Calculated properties

1. Mo15Co (space group No. 221): SevenNet-0 (machine-learned potential) (remark: without LO-TO splitting) maximum zone-center phonon frequency (no LO-TO splitting) 199 cm⁻¹
2. Ti2PtSiGe (space group No. 26): r2SCAN+SOC average DOS within approximately ±0.4 eV of the Fermi level 0.603 states/eV per atom
3. HfSiC2 (space group No. 160): r2SCAN calculated density 7.321 g/cm3, average nearest-neighbor distance 1.981 Å, a-axis lattice constant 3.301 Å, length of lattice vector c 66.51 Å, average distance from the Hf site to its 4 nearest neighbors 2.120 Å
4. pyrochlore Sc2Si2O7 (space group Fd-3m): PET-OMat-S (machine-learned potential) lowest optical phonon frequency at Γ (imaginary shown as negative) -53.16 cm⁻¹
5. Ba2TiNbO6 (space group No. 123): MACE-MPA-0 (machine-learned potential) formation enthalpy -3.1 eV/atom
6. MnBeSeTe (space group No. 156), on the lattice of ZnBeSeTe: PBEsol average DOS within approximately ±0.4 eV of the Fermi level 0.513 states/eV per atom, spin polarization near EF -66.09 %, maximum site-projected spin moment 4.196 μ_B
7. Nb5Mn (space group No. 123), -1% uniaxial strain along [100]: MS-B86bl average DOS within approximately ±0.2 eV of the Fermi level 0.935 states/eV per atom
8. Cd4MnS4Se (space group I-4), spins alternating (101) planes: PBEsol average volume per atom 24 Å³/atom
9. ZrTeFI (space group No. 160): r2SCAN+D3(BJ) elastic constant C13 9.74 GPa, elastic constant C33 33.91 GPa, elastic constant C44 8.41 GPa, Poisson's ratio from the Hill-averaged bulk and shear moduli 0.289
10. NiWSe4 (space group No. 13), +0.75% uniaxial strain along [100]: PBEsol average DOS within approximately ±0.4 eV of the Fermi level 0.625 states/eV per atom, energy relative to the unstrained structure 0.298 meV atom⁻¹, uniaxial stress σ (positive in tension) 0.689 GPa
11. Ga4InAs2Sb3 (space group No. 44): SevenNet-0+D3(BJ) (machine-learned potential) ΘD (elastic) 187.6 K
12. Mo5Ni2 (space group C2/m), at 9 GPa: PBEsol average DOS within approximately ±0.2 eV of the Fermi level 0.801 states/eV per atom